Computed values

- ordered VS1.5Se0.5 (P-6m2, hexagonal), on the lattice of Mo2S3Se: PBE+D3(BJ) magnetization M 0.27 μ_B/atom